Simulation summary

clean molybdenum (110) surface, bis(tert-butylimido)bis(dimethylamido)molybdenum adsorbed on a full inhibitor layer of 3-hexyne (bound by hexyne → C6H9* + ½ H2; 3.3 per nm²), less one molecule per cell,, 1.54 nm² supercell, gas pressure 10 Pa
functional: transition-state theory on rev-vdW-DF2//r2SCAN+rVV10
remark: not checked against measurements; with estimated vibrations
log10(equilibrium coverage) of the molecularly adsorbed species at 250 °C, as a fraction of sites and with reactions neglected: -9.1

β-Si₃N₄(0001) surface terminated with 6.0 OH nm⁻² and 6.0 NH nm⁻², HfCl4 adsorbed, 1.50 nm² supercell, gas pressure 10 Pa
functional: transition-state theory on ωB97M-V//r2SCAN+rVV10
remark: not checked against measurements; includes a surface proton's move; the slab has a lower form
log10(equilibrium coverage) of the molecularly adsorbed species at 250 °C, as a fraction of sites and with reactions neglected: 0.0

dried a-SiO₂ with strained, exposed Si sites and 1.4 free OH/nm², tetrakis(ethylmethylamido)hafnium adsorbed, 1.45 nm² supercell, gas pressure 10 Pa
functional: transition-state theory on optB88-vdW//r2SCAN+rVV10
remark: not checked against measurements; one patch of a glass that a learned potential made; the slab has a lower form
log10(equilibrium coverage) of the molecularly adsorbed species at 250 °C, as a fraction of sites and with reactions neglected: 0.0

TiN(100) (clean surface), MoCl5 adsorbed on a full inhibitor layer of benzotriazole (bound by benzotriazole → C6H4N3* + ½ H2; 5.0 per nm²), 1.78 nm² supercell, gas pressure 10 Pa
functional: transition-state theory on optB88-vdW//r2SCAN+rVV10
remark: not checked against measurements; its electronic state is in doubt; the adsorbed precursor is ionized, so this holds only at about one per cell; with estimated vibrations
log10(equilibrium coverage) of the molecularly adsorbed species at 400 °C, as a fraction of sites and with reactions neglected: -4.9

a-HfO₂ (6.7 OH/nm²), (cyclopentadienyl)tris(dimethylamido)hafnium adsorbed on a full inhibitor layer of butylamine (bound by BuNH2 + OH* → C4H10N* + H2O; 4.2 per nm²), less one molecule per cell,, 1.19 nm² supercell, gas pressure 10 Pa
functional: transition-state theory on rev-vdW-DF2//r2SCAN+rVV10
remark: not checked against measurements; one patch of a glass that a learned potential made; with estimated vibrations
log10(equilibrium coverage) of the molecularly adsorbed species at 250 °C, as a fraction of sites and with reactions neglected: -9.2

bare W(110), tetrakis(tert-butoxo)hafnium adsorbed, 1.48 nm² cell, gas at 10 Pa
functional: transition-state theory on rev-vdW-DF2//r2SCAN+rVV10
remark: this method missed its lab check on desorption
log10(equilibrium coverage) of the molecularly adsorbed species at 250 °C, as a fraction of sites and with reactions neglected: 0.0

a-Al₂O₃ (7.2 OH/nm²), Mo(CO)6 adsorbed on a full inhibitor layer of methanesulfonic acid (bound by MeSO3H + OH* → CH3SO3* + H2O; 3.6 per nm²), 1.11 nm² supercell, gas pressure 10 Pa
functional: transition-state theory on rev-vdW-DF2//r2SCAN+rVV10
remark: not checked against measurements; one patch of a glass that a learned potential made; the slab has a lower form; with estimated vibrations
log10(equilibrium coverage) of the molecularly adsorbed species at 250 °C, as a fraction of sites and with reactions neglected: -10.3

bare Ru(0001), (1,3-cyclohexadiene)(p-cymene)ruthenium adsorbed on a full inhibitor layer of acetylacetone (enol) (bound by Hacac → C5H7O2* + ½ H2; 2.5 per nm²), 1.57 nm² cell, gas at 10 Pa
functional: transition-state theory on optB88-vdW//r2SCAN+rVV10
remark: not checked against measurements; with estimated vibrations
log10(equilibrium coverage) of the molecularly adsorbed species at 250 °C, as a fraction of sites and with reactions neglected: -4.1